{"formula": "Nb3Mo3SnGe", "sg": "R3", "xc": "optB86b-vdW", "volume [Å³/atom]": 16.8}
{"formula": "tetragonal Sc2Bi2TeSe", "sg": "P4mm", "xc": "r²SCAN", "lattice constant a [Å]": 4.247, "lattice constant c [Å]": 8.732, "density [g/cm³]": 7.534, "mean distance to the nearest neighbour [Å]": 2.897, "shortest distance from Te to its first shell of neighbours [Å]": 2.878, "longest distance from Te to its first shell of neighbours [Å]": 3.077}
{"formula": "triclinic C3H7PO2", "sg": "P-1", "case": "at a pressure of 1 GPa", "xc": "HSE06+D3", "calculated band gap [eV]": 5.51}
{"formula": "triclinic CuFeBr2I2", "sg": "P1", "xc": "r²SCAN", "remark": "doubtful", "hole mass (harmonic mean over directions) [m_e]": 1.834}
{"formula": "orthorhombic Ba2AgAuIn", "sg": "Imm2", "xc": "TPSS", "density of states within about 0.4 eV of the Fermi level [states/eV per atom]": 0.618}
{"formula": "Nb4Ru5Ag", "sg": "C2/m", "xc": "r²SCAN", "bulk modulus [GPa]": 228}
{"formula": "orthorhombic Ni2CuAl", "sg": "Pmmn", "xc": "PBEsol", "density of states within about 0.2 eV of the Fermi level [states/eV per atom]": 0.417}
{"formula": "orthorhombic YPdGeSi", "sg": "Cmcm", "case": "(010) in-plane biaxial strain of +1%", "xc": "WC", "density of states within about 0.2 eV of the Fermi level [states/eV per atom]": 0.322}
{"formula": "cubic V7Co", "sg": "Pm-3", "xc": "PBEsol", "density of states within about 0.2 eV of the Fermi level [states/eV per atom]": 1.183}
{"formula": "monoclinic CdGePAs", "sg": "Cc", "xc": "HSE06", "lattice constant a [Å]": 8.305, "lattice constant b [Å]": 8.304, "lattice constant c [Å]": 6.873, "density [g/cm³]": 5.069, "mean distance to the nearest neighbour [Å]": 2.420}
{"formula": "monoclinic CsAlS2", "sg": "C2/c", "xc": "TASK", "hole mass (harmonic mean over directions) [m_e]": 2.149}
{"formula": "tetragonal Ti2FePdSb2", "sg": "I-42d", "case": "at a pressure of 2.5 GPa", "xc": "HSE06", "volume [Å³/atom]": 17.5}
{"formula": "cubic In4SnTe4", "sg": "Pa-3", "xc": "r2SCAN+D3(BJ)-ATM", "lowest optical phonon at the zone centre (negative if imaginary) [cm⁻¹]": 27.72}
{"formula": "trigonal AlAsSiS", "sg": "P3m1", "xc": "rev-vdW-DF2", "hole mass (harmonic mean over directions) [m_e]": 0.424}
{"formula": "orthorhombic La4CoBiSb", "sg": "Amm2", "case": "[100] axis strained uniaxially by +3%", "xc": "r²SCAN", "longest distance from La to its first shell of neighbours [Å]": 2.936, "mean transverse strain [%]": -0.597}
{"formula": "orthorhombic BaSr2Li4", "sg": "Immm", "xc": "PET-OMat-S (machine-learned potential)", "lowest optical phonon at the zone centre (negative if imaginary) [cm⁻¹]": 41.88}
{"formula": "trigonal Hf2Sn3S6Se4", "sg": "P3m1", "case": "at a pressure of 3 GPa", "xc": "LDA", "electron effective mass [m_e]": 0.44}
{"formula": "orthorhombic CoPd3", "sg": "Pmmn", "case": "parallel spins", "xc": "r2SCAN-L", "magnetic moment [μB/atom]": 0.73, "lab value": "CoPd3 (phase not stated): saturation moment per atom 0.85 μB (extrapolated to 0 K and infinite field, magnetic induction)"}
{"formula": "cubic SiCl4", "sg": "I-43m", "case": "at a pressure of 1 GPa", "xc": "HSE06+D3", "onset of strong absorption (10 per μm) [eV]": 7.882, "reflectance at 589 nm [%]": 5.483, "refractive index at 589 nm": 1.611, "extinction coefficient at 589 nm": 0.000, "refractive index at 193 nm": 1.827, "extinction coefficient at 193 nm": 0.000}
{"formula": "orthorhombic ScTiCu", "sg": "Cmmm", "xc": "PET-OMat-S (machine-learned potential)", "lowest optical phonon at the zone centre (negative if imaginary) [cm⁻¹]": 77.05}
{"formula": "hexagonal TiZr8", "sg": "P6/mmm", "xc": "r2SCAN+SOC", "volume [Å³/atom]": 22.4}
{"formula": "Hf2V3Os", "sg": "R-3m", "xc": "WC", "formation energy [eV/atom]": -0.36}
{"formula": "CrPt2In", "sg": "P4/mmm", "case": "-2.4% biaxial strain in the (001) plane", "xc": "MN15-L", "largest spin moment on one atom [μB]": 3.986}
{"formula": "trigonal Co3CuAl2", "sg": "P3m1", "case": "at a pressure of 1.5 GPa", "xc": "PBEsol", "remark": "doubtful", "magnetic moment [μB/atom]": 0.60}
{"formula": "orthorhombic Ag7Cu", "sg": "Cmmm", "xc": "EAM (force field)", "volume [Å³/atom]": 16.6}
{"formula": "rhombohedral Gd2Rh3Al", "sg": "R-3m", "case": "at a pressure of 2.5 GPa", "xc": "PBEsol", "magnetic moment [μB/atom]": 2.34}
{"formula": "triclinic RbCrSnSe4", "sg": "P1", "case": "ordered, space group P1, 56% unlike pairs", "xc": "MGGAC", "magnetic moment [μB/atom]": 0.43}
{"formula": "Y3ScGeBiS2", "sg": "Pm", "xc": "r²SCAN", "volume [Å³/atom]": 24.0}
{"formula": "rhombohedral Ta6Pt7", "sg": "R-3m", "xc": "PET-OMat-S (machine-learned potential)", "formation energy [eV/atom]": -0.48}
{"formula": "orthorhombic CoAl2SeO8", "sg": "Cmmm", "xc": "HSE06", "volume [Å³/atom]": 8.8}
{"formula": "triclinic H3Se2", "sg": "P1", "case": "at a pressure of 1 GPa", "xc": "r2SCAN+D3(BJ)", "electron effective mass [m_e]": 0.41}
{"formula": "CdZnSi2O6", "sg": "P3m1", "xc": "RPA@r2SCAN", "formation energy [eV/atom]": -1.83}